First-principles data

Calculations on Cd2Zn3SSe4 (R3m) with GGA-PBEsol yield an electron band mass of 0.08 m0.
Calculations on CdMgSeTe (I212121) with r²SCAN yield an electron band mass of 0.17 m0.
With r²SCAN, we obtain for Cs4Mg2Cd2As3P (Fmm2) an electron band mass of 0.23 m0.
Calculations on TaTe2H (R3m) with r²SCAN+D3(BJ) yield an electron band mass of 0.43 m0.
Calculations on LiFeO6Cl (P312) with r²SCAN (remark: doubtful) yield an electron band mass of 4.01 m0.
With r²SCAN, we obtain for KLiCdS2 (P3m1) an electron band mass of 0.25 m0.
Calculations on Pb3Cl3I2Br (R3) with rVV10 yield an electron band mass of 0.39 m0.
With r²SCAN+D3(BJ), we obtain for V2MoWO10 (P-4) (remark: not the ground state; doubtful) an electron band mass of 1.39 m0.